First-principles data

With rVV10, we obtain for TaPt3S4Se4 (space group P3m1) a density of states within about 0.4 eV of the Fermi energy of 0.274 states/eV per atom.
With r2SCAN+D3(BJ), we obtain for a nanosheet of SbGaSe2Te (space group Pm) (1 ML) (remark: doubtful) an ionization energy of 5.75 eV.